Calculated properties

crystal  space group  system  method  result
Hf₃TaSi₈  C222  -  r2SCAN meta-GGA  formation enthalpy -0.47 eV per atom
RhCo  R3̄m  at a pressure of 12 GPa  PBE+rVV10L  DOS within ~0.2 eV of E_F 1.525 states/eV per atom; ⟨v_F⟩ 3.674 10⁵ m/s; spin polarisation near the Fermi level -7.71 %; maximum site-projected spin moment 1.568 μ_B